Simulation summary

Task: estimate the PBE0@PBE result for a sheet of MoS2 (on the lattice of MoSe2).
Answer: electron affinity (EA) 4.17 eV